According to r²SCAN, the SISF on (111) in Cu3Pt in Pm-3m (with a shift of 1/3[-1-12]) (remark: this method missed its lab check) has a fault energy of 33.1 mJ/m².
According to LDA on r2SCAN geometries, the (111) coherent twin boundary in AuCu3 in Pm-3m (under 2% tensile biaxial strain in the plane) (remark: not checked against measurements) has a fault energy of 48.4 mJ/m².
According to PBEsol on r2SCAN geometries, the intrinsic stacking fault (ISF) on (111) in random fcc Al0.917Cu0.083 (without segregation) (remark: the same calculation in r2SCAN missed its lab check) has a fault energy of 166 mJ/m².
According to r²SCAN, the intrinsic SF on (111) in GaP in F-43m (under 2% compressive biaxial strain in the plane) (remark: not checked against measurements) has a fault energy of 30.4 mJ/m².
At the PBEsol on r2SCAN geometries level, the (111) nanotwin three interplanar spacings thick in AlN in F-43m (both faces together) (remark: not checked against measurements) shows a fault energy of -155 mJ/m².
At the PBEsol on r2SCAN geometries level, the intrinsic SF on (111) in AsB in F-43m shows a fault energy of 30.5 mJ/m².
At the r²SCAN level, the coherent twin boundary on (111) in ZnTe in F-43m (a rotation twin, under 3% compressive strain along the plane's normal, counting the work against that constant stress) (remark: not checked against measurements) shows a fault energy of 16.7 mJ/m².
According to r²SCAN, the (10-10) inversion domain boundary with the Holt structure in SZn in P6_3mc (after sliding sideways from the ideal structure) (remark: not checked against measurements) has a fault energy of 2294 mJ/m².
According to r²SCAN, the (0001) I2 intrinsic stacking fault in GaN in P6_3mc (under 2% compressive biaxial strain in the plane) (remark: not checked against measurements) has a fault energy of 46.6 mJ/m².
At the HSE06 on r2SCAN geometries level, the (6,2) 2SSF on (0001) in CSi in P6_3mc (4H polytype, Zhdanov numbers counted towards the Si face, under 3% tensile strain along the plane's normal, counting the work against that constant stress) (remark: not checked against measurements) shows a fault energy of 28.6 mJ/m².
According to r²SCAN, the intrinsic SF on (111) in CdTe in F-43m (under 3% tensile strain along the plane's normal, counting the work against that constant stress) (remark: not checked against measurements) has a fault energy of 6.4 mJ/m².
At the r²SCAN level, the coherent twin boundary on (112) in V in Im-3m (after sliding sideways from the ideal structure) (remark: not checked against measurements; a lower, probably false magnetic state was set aside) shows a fault energy of 228 mJ/m².
According to r²SCAN, the (111) coherent twin boundary in GaSb in F-43m (a rotation twin, under 3% tensile strain along the plane's normal, counting the work against that constant stress) (remark: not checked against measurements) has a fault energy of 18.5 mJ/m².
At the r²SCAN level, the intrinsic SF on (111) in Pt in Fm-3m (under 3% compressive strain along the plane's normal, counting the work against that constant stress) (remark: not checked against measurements) shows a fault energy of 436 mJ/m².
According to LDA on r2SCAN geometries, the twin lamella three spacings thick on (111) in C in Fd-3m (both faces together) (remark: not checked against measurements) has a fault energy of 216 mJ/m².
At the PBEsol on r2SCAN geometries level, the (111) coherent twin boundary in Rh in Fm-3m (under 2% compressive biaxial strain in the plane) (remark: not checked against measurements) shows a fault energy of 116 mJ/m².
According to LDA on r2SCAN geometries, the intrinsic stacking fault on (111) in Si in Fd-3m (under 2% compressive biaxial strain in the plane) (remark: not checked against measurements) has a fault energy of 10.6 mJ/m².
According to RPBE on r2SCAN geometries, the (0001) I2 intrinsic stacking fault in Ru in P6_3/mmc (in a short supercell) (remark: the same calculation in r2SCAN missed its lab check on alloys) has a fault energy of 582 mJ/m².
At the PBEsol on r2SCAN geometries level, the intrinsic SF on (111) in AlAs in F-43m (with 10×10²⁰ free holes per cm³) (remark: not checked against measurements) shows a fault energy of 14.6 mJ/m².
At the r²SCAN level, the CSF on the (111) plane of Al3Sc in Pm-3m (with a shift of 1/6[11-2]) (remark: this method missed its lab check) shows a fault energy of 572 mJ/m².
According to PBEsol on r2SCAN geometries, the four-layer cubic inclusion on (0001) in Ge in P6_3/mmc (both faces together) (remark: not checked against measurements) has a fault energy of -150 mJ/m².
At the r²SCAN level, the (0001) I2 intrinsic stacking fault in Ti in P6_3/mmc (under 2% tensile biaxial strain in the plane) (remark: not checked against measurements) shows a fault energy of 364 mJ/m².
At the PBEsol on r2SCAN geometries level, the I_1 stacking fault on (0001) in InN in P6_3mc (under 2% compressive biaxial strain in the plane) (remark: not checked against measurements) shows a fault energy of 26.4 mJ/m².
At the r²SCAN level, the antiphase boundary on (112) in CuZn in Pm-3m (with a shift of 1/2[11-1]) (remark: this method missed its lab check) shows a fault energy of 125 mJ/m².
According to HSE06 on r2SCAN geometries, the (111) coherent twin boundary in AlSb in F-43m (a rotation twin, under 2% tensile biaxial strain in the plane) (remark: not checked against measurements) has a fault energy of 17.4 mJ/m².
According to LDA on r2SCAN geometries, the (0001) I2 intrinsic stacking fault in CdSe in P6_3mc has a fault energy of -6.0 mJ/m².
According to PBEsol on r2SCAN geometries, the coherent twin boundary on (112) in W in Im-3m (under 2% compressive biaxial strain in the plane) (remark: not checked against measurements) has a fault energy of 664 mJ/m².
According to RPBE on r2SCAN geometries, the (111) coherent twin boundary with a cation twin plane in CTi in Fm-3m (remark: not checked against measurements) has a fault energy of 870 mJ/m².
At the r²SCAN level, the intrinsic SF on (111) in AsGa in F-43m (in a short supercell) (remark: this method missed its lab check on alloys) shows a fault energy of 51.5 mJ/m².
At the LDA on r2SCAN geometries level, the antiphase boundary on (110) in NiAl in Pm-3m (with a shift of 1/2[1-11], after sliding sideways from the ideal structure, under 2% tensile biaxial strain in the plane) (remark: the same calculation in r2SCAN missed its lab check) shows a fault energy of 531 mJ/m².
At the LDA on r2SCAN geometries level, the (111) SESF in AlTi in P4/mmm (with a shift of 1/6[11-2] on each of two neighbouring planes) (remark: the same calculation in r2SCAN missed its lab check) shows a fault energy of 145 mJ/m².
At the RPBE on r2SCAN geometries level, the (111) ESF in Al in Fm-3m (remark: not checked against measurements) shows a fault energy of 113 mJ/m².